* V_O near the a-La$_{2}$O$_{3}$/a-SiO$_{2}$ interface, interface 1, depth 6.1 Å into a-La$_{2}$O$_{3}$, 4 lanthanum neighbors: TASK (remark: one site in one model; shallow levels aren't counted; a nearby site is lower; a lower state of another sort isn't counted; includes a wider rearrangement of the stack; a lower structure may be missing) stable charge state at the VBM of amorphous La$_{2}$O$_{3}$ 2 e, equilibrium charge state at E$_{F}$ = E$_{C}$ in a-La$_{2}$O$_{3}$ -1 e